DFT results

formula, case, method, remark, transition-state energy referenced to the reactants at infinite separation [eV], reaction barrier from the adsorbed state [eV], "change in transition-state energy due to the inhibitor (inhibited − uninhibited, most favorable site on each) [eV]"
"dehydrated surface of amorphous SiO2 bearing strained, exposed Si centers and 1.4 free OH groups per square nanometer", "reaction Ru(tmm)(CO)3 → Ru(tmm)(CO)2* + CO (Ru(tmm)(CO)3 = tricarbonyl(trimethylenemethane)ruthenium) at a full inhibitor layer of aniline (bound by aniline → C6H6N* + H*; 1.4 per nm²), less one molecule per cell,, supercell area of 1.45 nm²", ωB97M-V//r2SCAN+rVV10, not checked against measurements; an unconfirmed saddle; one patch of a glass that a learned potential made; the slab has a lower form, 1.08, 1.79, 0.09